First-principles data

Task: estimate the DFT (r2SCAN) result for Os<sub>2</sub>BiK<sub>3</sub>O<sub>9</sub> [#164].
Answer: formation energy -1.4 eV atom⁻¹

Task: estimate the DFT (r2SCAN) result for SrCaNp2O8 [P2/c].
Answer: formation energy -3.2 eV atom⁻¹